amorphous HfO2 on amorphous SiO2, O atom (bonded to 3 Hf at 1.92 to 2.13 Å; 3.9 Å from the defect's centre; 3.2 Å into the amorphous HfO2 from the other interface) at an O vacancy (charge +2; 5.5 Å into the amorphous HfO2 from the interface) in a stack
functional: PBEsol ΔSCF on HSE06 geometries
remark: atoms' shifts narrowly missed their lab check; one small model of the interface
O 1s XPS peak shift toward higher binding energy from the average position inside the amorphous HfO2 before the defect is introduced: 0.32 eV
initial-state part of ΔEB(O 1s) w.r.t. the mean EB of interior sites in amorphous HfO2 with the defect absent: 0.25 eV
core-hole relaxation contribution to the O 1s chemical shift vs. the defect-free a-HfO2 interior average: 0.07 eV

amorphous In-Ga-Zn oxide (In:Ga:Zn = 1:2:1), O atom (of a hydroxyl; neighbours In at 2.15 Å (which has 6 O), In at 2.36 Å (6 O), In at 2.47 Å (6 O); H at 0.972 Å; 0.97 Å from the defect) at interstitial H (charge -1; as a hydroxyl; nearest metals In at 2.7 Å, In at 2.9 Å, Ga at 3.1 Å, Ga at 3.2 Å and In at 3.2 Å)
functional: LAK ΔSCF on r2SCAN geometries
remark: a learned potential made the glass; metals trap two of the electrons, and in HSE06 such forms are almost never as stable as charge +1; includes a lasting rearrangement of the glass; without the cell's charged background, about 0.2 eV higher per unit of positive charge
ΔBE(O 1s) relative to the O mean in the defect-free film: 1.21 eV

amorphous In-Ga-Zn oxide (In:Ga:Zn = 1:3:2), O atom (neighbours Ga at 1.84 Å (which has 4 O), Ga at 1.88 Å (4 O), Ga at 1.98 Å (5 O), In at 2.53 Å (6 O); 2.4 Å from the defect) at an O vacancy (charge +2; the missing O was bonded to 1 In, 2 Ga and 1 Zn; nearest metals In at 2.1 Å, Zn at 2.3 Å, Ga at 2.4 Å, Ga at 2.4 Å and In at 2.8 Å)
functional: HSE06 ΔSCF on r2SCAN geometries
remark: not checked against measurements; a learned potential made the glass; without the cell's charged background, about 0.2 eV higher per unit of positive charge
ΔBE(O 1s) relative to the O mean in the defect-free film: 0.83 eV

hexagonal La2O3, Ge_La-V_O complex, charge -1, on the O site with 4 La at 2.37 to 2.45 Å, atom: O with 1 Ge at 2.08 Å and 5 La at 2.60 to 2.92 Å, 2.1 Å from the defect
functional: r2SCAN ΔSCF
remark: such values missed their lab check
oxygen 1s core-electron binding energy minus its value at the same site in the defect-free lattice: 0.46 eV
ΔEB(O 1s) relative to the perfect-crystal O site average: 0.20 eV
initial-state O 1s binding-energy shift with respect to the corresponding site in the pristine crystal: 0.54 eV
ΔEB(O 1s) due to final-state effects (vs. the same site in the pristine host): -0.08 eV

amorphous InGaZnO4 cooled from the melt at 3 K/ps, O atom (of those within 4 Å) whose 1s level changes most at an O vacancy (charge +2)
functional: LAK ΔSCF on r2SCAN geometries
remark: not checked against measurements; a learned potential made the glass; without the cell's charged background, about 0.2 eV higher per unit of positive charge; some sites aren't minima in HSE06; some sites include a lasting rearrangement of the glass
site-averaged O 1s CLS (38 sites, site BE minus mean O BE in the defect-free film): 0.33 eV
ΔBE(O 1s) relative to the O mean in the defect-free film (min of 38 sites): -0.43 eV
ΔBE(O 1s) relative to the O mean in the defect-free film (max of 38 sites): 1.24 eV
site-averaged oxygen 1s core-electron binding energy shift (ΔCEBE) for the 4 sites bonded to 2 indium and 2 gallium atoms, relative to the oxygen mean in the defect-free film: 0.36 eV
O 1s BE shift vs. the defect-free film's O mean (average of the 5 sites with 2 In, 1 Ga, and 1 Zn nearest neighbors): 0.35 eV
O 1s XPS binding-energy shift from the element's average in the defect-free film (mean over the 3 sites 3-fold coordinated by In): -0.03 eV

amorphous Ga-Zn mixed oxide with a molar Ga-to-Zn ratio of 2:1, O atom (neighbours Ga at 1.89 Å (which has 3 O), Ga at 1.89 Å (4 O), Zn at 1.95 Å (4 O); 3.06 Å from the defect) at an O vacancy (charge 0; the missing O was bonded to 3 Ga; nearest metals Ga at 1.3 Å, Ga at 1.8 Å, Ga at 2.9 Å, Zn at 3.4 Å and Ga at 3.5 Å)
functional: r2SCAN ΔSCF
remark: not checked against measurements; a learned potential made the glass; includes a lasting rearrangement of the glass
ΔBE(O 1s) relative to the O mean in the defect-free film: -0.46 eV

monoclinic HfO2 (P21/c), Ba on Hf's site next to interstitial F, charge -3, on the O site with 3 Hf at 2.04 to 2.14 Å, atom: O with 3 Hf at 1.97 to 2.81 Å, 2 O at 2.36 to 2.54 Å, 1 F at 2.47 Å and 1 Ba at 2.51 Å, part of the defect
functional: HSE06 ΔSCF on r2SCAN geometries
remark: such values missed their lab check
ΔEB(O 1s) relative to the perfect-crystal O site average: -1.83 eV

amorphous Ga-Zn mixed oxide with a molar Ga-to-Zn ratio of 5:1, O atom (neighbours Ga at 1.88 Å (which has 4 O), Ga at 1.90 Å (3 O), Zn at 2.03 Å (4 O), Ga at 2.21 Å (5 O); 2.71 Å from the defect) at interstitial H (charge -1; as H on metal; nearest metals Ga at 1.5 Å, Ga at 2.7 Å, Ga at 2.8 Å, Ga at 3.2 Å and Zn at 3.4 Å)
functional: LAK ΔSCF on r2SCAN geometries
remark: not checked against measurements; a learned potential made the glass; usually not the lowest form at this charge; without the cell's charged background, about 0.2 eV higher per unit of positive charge
ΔBE(O 1s) relative to the O mean in the defect-free film: 0.54 eV

amorphous 2:3:1 indium-gallium-zinc oxide, O atom (neighbours Ga at 1.93 Å (which has 5 O), In at 2.05 Å (5 O), In at 2.15 Å (5 O); 2.51 Å from the defect) at an O vacancy with one H 2.5 Å away (charge -1; as H on metal; the missing O was bonded to 2 In, 1 Ga and 1 Zn; the metals nearest to the vacant site are In at 1.6 Å, Ga at 1.7 Å, Zn at 2.3 Å, In at 2.6 Å and In at 3.5 Å)
functional: r2SCAN ΔSCF
remark: not checked against measurements; a learned potential made the glass; metals trap two of the electrons, and in HSE06 such forms are almost never as stable as charge +1; without the cell's charged background, about 0.2 eV higher per unit of positive charge
ΔBE(O 1s) relative to the O mean in the defect-free film: -0.87 eV

amorphous 3:1:2 indium-gallium-zinc oxide, O atom (of those within 4 Å) whose 1s level changes most at an O vacancy holding one H (charge -1; with two electrons trapped on metals)
functional: LAK ΔSCF on r2SCAN geometries
remark: not checked against measurements; a learned potential made the glass; without the cell's charged background, about 0.2 eV higher per unit of positive charge; most sites may ionize in a larger cell; some sites aren't minima in HSE06; some sites include a lasting rearrangement of the glass; most sites are probably less stable than at charge +1
site-averaged O 1s CLS (22 sites, site BE minus mean O BE in the defect-free film): -0.41 eV
ΔBE(O 1s) relative to the O mean in the defect-free film (min of 22 sites): -1.03 eV
ΔBE(O 1s) relative to the O mean in the defect-free film (max of 22 sites): 0.71 eV
site-averaged oxygen 1s core-electron binding energy shift (ΔCEBE) for the 4 sites bonded to 2 indium and 1 gallium atoms, relative to the oxygen mean in the defect-free film: -0.06 eV
O 1s BE shift vs. the defect-free film's O mean (average of the 3 sites with 2 In, 1 Ga, and 1 Zn nearest neighbors): -0.23 eV
site-averaged oxygen 1s core-electron binding energy shift (ΔCEBE) for the 3 sites bonded to 2 indium and 1 zinc atoms, relative to the oxygen mean in the defect-free film: -0.81 eV

a-SiO2/a-InGaZnO4 stack (model 2), O atom (bonded to 1 Zn at 2.03 Å and 2 In at 2.09 to 2.10 Å; 2.6 Å from the defect's centre; 3.1 Å into the amorphous InGaZnO4 from the interface) at a Ga vacancy with added H (charge 0; 1.3 Å into the amorphous InGaZnO4 from the interface) in a stack
functional: PBEsol ΔSCF on HSE06 geometries
remark: atoms' shifts narrowly missed their lab check; one small model of the interface; includes a wider rearrangement of the stack; atoms move off their sites
O 1s core-level shift relative to the same atom in the defect-free structure: -0.29 eV
initial-state O 1s binding energy shift relative to the same atom in the defect-free structure: 0.06 eV
screening part of the defect-induced O 1s core-level shift (same atom, with vs. without the defect): -0.35 eV

amorphous In-Ga-Zn oxide (In:Ga:Zn = 2:1:2), O atom (neighbours Zn at 1.99 Å (which has 5 O), In at 2.18 Å (5 O), In at 2.24 Å (5 O), In at 2.26 Å (6 O)), defect-free, quenched sample 6
functional: LAK ΔSCF on r2SCAN geometries
remark: not checked against measurements; a learned potential made the glass
ΔBE(O 1s) relative to the O mean in the defect-free film: -0.11 eV

amorphous In-Ga mixed oxide with a molar In-to-Ga ratio of 1:2, O atom (of those within 4 Å) whose 1s level changes most at an O vacancy holding one H (charge +1)
functional: HSE06 ΔSCF on r2SCAN geometries
remark: not checked against measurements; a learned potential made the glass; without the cell's charged background, about 0.2 eV higher per unit of positive charge; some sites aren't minima in HSE06; some sites include a lasting rearrangement of the glass
site-averaged oxygen 1s core-electron binding energy shift (ΔCEBE) for the 11 sites bonded to 1 indium and 2 gallium atoms, relative to the oxygen mean in the defect-free film: 0.23 eV

amorphous InGa3Zn2O8 with an amorphous Al2O3 overlayer, O atom (bonded to 2 Al at 1.77 to 1.78 Å and 1 Ga at 1.83 Å; 2.4 Å from the defect's centre; 0.2 Å into the amorphous Al2O3 from the interface) at an O vacancy (charge 0; 1.9 Å into the amorphous Al2O3 from the interface) in a stack
functional: r2SCAN ΔSCF on HSE06 geometries
remark: atoms' shifts narrowly missed their lab check; one small model of the interface
O 1s core-level shift relative to the same atom in the defect-free structure: 0.25 eV

amorphous 3:1:1 indium-gallium-zinc oxide, O atom (neighbours Zn at 2.01 Å (which has 5 O), Zn at 2.07 Å (4 O), In at 2.11 Å (5 O), Zn at 2.13 Å (5 O)), defect-free, quenched sample 8
functional: HSE06 ΔSCF on r2SCAN geometries
remark: not checked against measurements; a learned potential made the glass
ΔBE(O 1s) relative to the O mean in the defect-free film: -0.45 eV

Si0.75Ge0.25(110) strained to Si, with nitrided SiO2 on top, O atom (bonded to 2 Si at 1.62 Å with an angle of 128°; 3.1 Å from the defect's centre; 2.1 Å into the amorphous SiO2 from the interface) at an N dangling bond (backed by two Si) with O in place of the N (charge 0; 0.1 Å into the amorphous SiO2 from the interface) in a stack
functional: PBEsol ΔSCF on HSE06 geometries
remark: atoms' shifts narrowly missed their lab check; one small model of the interface
O 1s XPS peak shift toward higher binding energy from the average position inside the amorphous SiO2 before the defect is introduced: -0.34 eV
initial-state part of ΔEB(O 1s) w.r.t. the mean EB of interior sites in amorphous SiO2 with the defect absent: -0.09 eV
core-hole relaxation contribution to the O 1s chemical shift vs. the defect-free a-SiO2 interior average: -0.25 eV

zinc blende GaP, O_P-O_P complex, charge -2, atom: O with 3 Ga at 1.94 to 1.99 Å, part of the defect
functional: PBEsol ΔSCF on r2SCAN geometries
remark: such values missed their lab check; one k-point can split like atoms by about 0.3 eV
ΔEB(O 1s) relative to O_P (q = +1): -0.93 eV

amorphous 1:4:1 indium-gallium-zinc oxide, O atom (neighbours Ga at 1.88 Å (which has 4 O), Zn at 1.95 Å (3 O), In at 2.16 Å (5 O); 2.08 Å from the defect) at an O vacancy holding one H (charge -1; as H on metal; the missing O was bonded to 1 In, 1 Ga and 1 Zn; nearest metals Ga at 1.7 Å, In at 2.0 Å, Zn at 2.2 Å, Ga at 3.2 Å and Ga at 3.7 Å)
functional: LAK ΔSCF on r2SCAN geometries
remark: not checked against measurements; a learned potential made the glass; metals trap two of the electrons, and in HSE06 such forms are almost never as stable as charge +1; without the cell's charged background, about 0.2 eV higher per unit of positive charge
ΔBE(O 1s) relative to the O mean in the defect-free film: -0.77 eV

monoclinic Ga2O3, Ge_Ga-Zn_Ga complex, charge 0, on the Ga site with 4 O at 1.84 to 1.87 Å, atom: O with 1 Ge at 1.74 Å, 1 Ga at 1.94 Å and 1 Zn at 1.97 Å, 1.7 Å from the defect
functional: r2SCAN ΔSCF
remark: such values missed their lab check
oxygen 1s core-electron binding energy minus its value at the same site in the defect-free lattice: 0.17 eV
ΔEB(O 1s) relative to the perfect-crystal O site average: 0.29 eV
initial-state O 1s binding-energy shift with respect to the corresponding site in the pristine crystal: 0.17 eV
ΔEB(O 1s) due to final-state effects (vs. the same site in the pristine host): 0.00 eV

amorphous In-Ga mixed oxide with a molar In-to-Ga ratio of 1:5, O atom (of a hydroxyl; neighbours Ga at 1.99 Å (which has 5 O), Ga at 1.99 Å (4 O), Ga at 2.03 Å (5 O); H at 0.998 Å; 1.0 Å from the defect) at an O vacancy with two H 4.2 and 7.2 Å away (charge +2; as one H on metal and a hydroxyl; the missing O was bonded to 3 Ga; the metals nearest to the vacant site are Ga at 1.9 Å, Ga at 2.2 Å, Ga at 2.3 Å, Ga at 3.0 Å and Ga at 3.0 Å)
functional: r2SCAN ΔSCF
remark: a learned potential made the glass; without the cell's charged background, about 0.2 eV higher per unit of positive charge
ΔBE(O 1s) relative to the O mean in the defect-free film: 2.06 eV

clean (100)-oriented TiN surface, O atom (bonded to Mo, and to Ti of the surface) of intact adsorbed MoOCl4, coverage 0.86 per nm²
functional: r2SCAN ΔSCF on r2SCAN+rVV10 geometries
remark: not checked against measurements; partly dissociated, with a bond stretched by over 18%; may be in another magnetic state; may include a change of magnetic state
ΔBE(O 1s) vs. O bonded to Mo in MoOCl4(g) (adsorbate-free surface work function Φ added): -7.41 eV
O 1s BE shift due to final-state effects, referenced to O bound to Mo in MoOCl4 vapor (WF of the adsorbate-free surface added to the BE): -2.98 eV

amorphous In-Zn mixed oxide with a molar In-to-Zn ratio of 2:1, O atom (of a hydroxyl; neighbours Zn at 1.98 Å (which has 4 O), Zn at 2.22 Å (5 O), In at 2.28 Å (6 O); H at 0.990 Å; 0.99 Å from the defect) at interstitial H (charge -1; as a hydroxyl; nearest metals Zn at 2.1 Å, Zn at 2.4 Å, In at 2.7 Å, In at 2.8 Å and In at 2.9 Å)
functional: LAK ΔSCF on r2SCAN geometries
remark: a learned potential made the glass; it may ionize in a larger cell; metals trap two of the electrons, and in HSE06 such forms are almost never as stable as charge +1; without the cell's charged background, about 0.2 eV higher per unit of positive charge
ΔBE(O 1s) relative to the O mean in the defect-free film: 1.15 eV

model structure 2 for the SiO2-on-Si(111) system, O atom (bonded to 2 Si at 1.61 to 1.63 Å with an angle of 142°; 3.0 Å from the defect's centre; 1.3 Å into the amorphous SiO2 from the interface) at a Si dangling bond (backed by three O) (charge 0; spin moment 1 μB; 1.2 Å into the amorphous SiO2 from the interface) in a stack
functional: PBEsol ΔSCF on HSE06 geometries
remark: atoms' shifts narrowly missed their lab check; one small model of the interface; the mean of any spin-split line
O 1s XPS peak shift toward higher binding energy from the average position inside the amorphous SiO2 before the defect is introduced: -0.74 eV

amorphous In-Zn mixed oxide with a molar In-to-Zn ratio of 1:2, O atom (neighbours Zn at 2.05 Å (which has 4 O), In at 2.09 Å (4 O), In at 2.11 Å (5 O); 2.55 Å from the defect) at an O vacancy holding two H (charge 0; as two H on metals; the missing O was bonded to 2 In and 1 Zn; nearest metals Zn at 1.8 Å, In at 1.9 Å, In at 2.4 Å, In at 3.1 Å and Zn at 3.6 Å)
functional: HSE06 ΔSCF on r2SCAN geometries
remark: not checked against measurements; a learned potential made the glass
ΔBE(O 1s) relative to the O mean in the defect-free film: 0.43 eV